Formula  Case  Theory  Remark  Absorption energy (Cl taken from gaseous HCl minus ½ H2, negative if exothermic) [eV]  Energy relative to Cl on the surface [eV]
subsurface interstitial Cl under the Si-terminated IrSi(011) surface  axes b < a < c, 1.3 Cl atoms/nm², most stable site 2.15 to 4.3 Å deep  rev-vdW-DF2  this method missed its lab check on pure metals; a whole plane shifted sideways, so it may depend on the slab's size; metastable, as a structure with a displaced host atom lies lower  4.56  5.93